At the DFT (LDA) level, KBrCl2 (R-3m) shows a direction-averaged hole mass mh (harmonic mean) of 1.347 m₀, an arithmetic mean of the Voigt and Reuss shear moduli of 7.72 GPa, a modulus of elasticity (Hill average) of 20.79 GPa, a stiffness matrix element C11 of 35.95 GPa and a stiffness matrix element C12 of 20.95 GPa.
According to DFT-r2SCAN, Mg6S2Te3Se (P1) (remark: doubtful) has a direction-averaged hole mass mh (harmonic mean) of 0.799 m₀.
According to LAK, TlMgBiBr6 (P312) has a direction-averaged hole mass mh (harmonic mean) of 2.067 m₀.
At the N12 level, Li2MgSnSe3S (P1) shows a direction-averaged hole mass mh (harmonic mean) of 0.613 m₀.
At the DFT (LDA) level, Rb2Pt (Fm-3m) shows a direction-averaged hole mass mh (harmonic mean) of 4.118 m₀, an arithmetic mean of the Voigt and Reuss shear moduli of 6.14 GPa, a modulus of elasticity (Hill average) of 16.84 GPa, a stiffness matrix element C11 of 36.31 GPa and a stiffness matrix element C12 of 14.61 GPa.
According to r2SCAN-L, Mg5ZnSSe2Te3 (Pm) has a direction-averaged hole mass mh (harmonic mean) of 0.757 m₀.
At the DFT (LDA) level, Mg2ZrTiN4 (P2/m) shows a direction-averaged hole mass mh (harmonic mean) of 0.434 m₀.
At the rSCAN level, Be4ZnCdSe6 (P1) shows a direction-averaged hole mass mh (harmonic mean) of 0.381 m₀.
At the DFT-r2SCAN level, LaBr2Cl (Cmcm) shows a direction-averaged hole mass mh (harmonic mean) of 0.869 m₀, an arithmetic mean of the Voigt and Reuss shear moduli of 9.21 GPa, a modulus of elasticity (Hill average) of 23.76 GPa, a Γ-point frequency of the computational cell's topmost phonon branch of 220.8 cm⁻¹, a Poisson's ratio from the Hill-averaged bulk and shear moduli of 0.290 and a polycrystalline longitudinal sound velocity of 2.647 km s⁻¹.
According to DFT-PBEsol, Ba2CdF6 (P-3m1) (remark: doubtful) has a direction-averaged hole mass mh (harmonic mean) of 2.175 m₀.
At the r2SCAN+SOC level, SnPb3Se3Te (R3m) (remark: doubtful) shows a direction-averaged hole mass mh (harmonic mean) of 0.416 m₀.
At the r2SCAN+D3(BJ)+SOC level, Na2ZnSnS4 (I-42m) shows a direction-averaged hole mass mh (harmonic mean) of 1.552 m₀.